Al<sub>2</sub>ZnO<sub>4</sub> spinel by M08-HX -> computed largest energy gap near the Fermi level 9.501 eV, computed energy gap between occupied and unoccupied states 9.501 eV
2H-AlAgO<sub>2</sub> by SCAN0 -> computed largest energy gap near the Fermi level 3.855 eV, computed energy gap between occupied and unoccupied states 3.855 eV [measured: AlAgO2 (orthorhombic β, Pna21): band gap = 2.95 eV]